Simulation summary

LiCuHgSnS4 (space group I-4) was studied in GGA-PBEsol, where its calculated band gap equals 0.34 eV.